Computed values

| Crystal | Theory | Remark | Energy barrier for the surface reaction from the adsorbed initial state [eV] |
|---|---|---|---|
| Al–ligand bond cleavage in Al(N(CH3)3)* to give Al* + N(CH3)3* on Mo(110) | rev-vdW-DF2 | this method missed its lab check | 0.94 |